When a (100)-oriented surface of MgSO4 (I4_1/amd) (9.9 Å film) is calculated with DFT-r2SCAN, the specific surface energy is 0.37 J m⁻². We ran DFT-r2SCAN on a (110) film of Mg2Sc2MnS6 (about 10 Å thick (on the ordered crystal's own axes)) and found that its calculated band-gap energy is 1.42 eV. When Hf2TiS4Se2 (C2/m) is calculated with DFT (LDA), the calculated band-gap energy is 0.18 eV. We ran DFT-HSE06 on a (100)-oriented surface of LaBiO3 (Pnma) (9.7 Å film) and found that its calculated band-gap energy is 3.29 eV. When a Cd_Ag center in AgAl3As2Te2 (P-4m2) (1 in 4) is calculated with DFT-PBEsol, the ΔE_sub is 0.51 eV. We ran PET-OMAD-S (machine-learned potential) on RbIn4I5 (I4/m) (remark: without LO-TO splitting) and found that its highest-frequency Γ mode without LO–TO splitting is 114 1/cm. When a neutral Al interstitial in AlSbSe4 (C2/m) (36-atom cell) is calculated with optB88-vdW, the D(E) averaged from about 0.4 eV below to about 0.4 eV above EF is 0.225 states/eV per atom. We ran DFT-HSE06 on Cu6SnWSe8 (I-4m2) and found that its calculated maximum gap around the Fermi energy is 1.173 eV and its calculated E_LUMO − E_HOMO is 1.173 eV.